First-principles data

| crystal | space group | system | method | remark | result |
|---|---|---|---|---|---|
| Sc3Zn4SnSi | P-6, #174 | - | MACE-MPA-0 (machine-learned potential) | - | polycrystalline shear wave velocity 2.919 km/s; Debye temperature from elastic constants 367.9 K |
| HfNb2Te6 | C2/m, #12 | 2D form, thickness 1 layer | vdW-DF3-opt1 | doubtful: it includes the strain energy of another functional's geometry | formation energy from the elements -0.46 eV atom⁻¹ |
| Mg2In9Ga | P4/mmm, #123 | neutral native In interstitial (In_i), 24-site supercell | DFT (PBEsol) | doubtful | density of states within about 0.4 eV of the Fermi energy 0.386 states/eV per atom |
| La4BiP2Te | P2/m | - | r2SCAN meta-GGA | - | density of states within about 0.4 eV of the Fermi energy 0.334 states/eV per atom |
| SrLa2S2F4 | I4/mmm, #139 | As at the S position (As_S), sublattice concentration 1/8 | r2SCAN meta-GGA | - | substitutional energy 3.40 eV |
| CuNi3Sn2Sb(010) | Cm, #8 | 4.0-Å-thick slab | PBEsol+DMFT | - | highest long-lived on-site d-electron moment in the paramagnetic (PM) phase 0.165 μ_B; highest instantaneous on-site magnetic moment of the d electrons 0.988 μ_B; quasiparticle mass enhancement factor m*/m_b 1.432 |
| SmPdP(11-20) | P63/mmc, #194 | 6.2-Å-thick slab | DFT (PBEsol) | - | average nearest-neighbour interatomic distance 2.555 Å; film thickness t from the outermost nuclear positions 4.279 Å; shortest interatomic distance 2.348 Å |
| V3B4(010) | Immm, #71 | 7.5-Å-thick slab | r2SCAN meta-GGA | - | E_vac − E_F 4.68 eV |